TASK run on O vacancy with added S near the amorphous HfO2/amorphous In2O3 interface, distance from interface 1 into the amorphous In2O3: 6.5 Å (remark: one site in one model; a metastable level in HSE06; the glass itself may hold the carrier; the same calculation in HSE06 missed its lab check) finished: transition level above valence band of amorphous In2O3 (+2/+1) = 1.17 eV